DFT results

1. ZrO$_2$ (space group Pca2$_1$), vanadium on the Zr site, atoms exchanged with reservoirs of the pure elements: rev-vdW-DF2 with HSE06 band edges (remark: not checked against measurements) midgap formation energy 4.24 eV, most stable charge state with the Fermi level at midgap 0.00 e
2. 3C-SiC (space group F-43m), Pt on Si's site, with the pure elements as reservoirs: HSE06 (remark: a hybrid suits this metal reservoir poorly; not checked against measurements) midgap formation energy 5.19 eV, most stable charge state with the Fermi level at midgap 1 e, energy of formation for net charge +2 with the electron chemical potential at the VBM 3.36 eV, energy of formation for net charge +1 with the electron chemical potential at the VBM 4.08 eV, energy of formation for net charge 0 with the electron chemical potential at the VBM 5.29 eV, energy of formation for net charge -1 with the electron chemical potential at the VBM 7.02 eV